Computed values

Zr₂P₄O₁₁F₆ in P2₁/m, scheme: MBD-FI, parts: chains
functional: HSE06+TS (on r²SCAN+rVV10's structures)
binding energy of chains in HSE06+TS: 376 meV/Å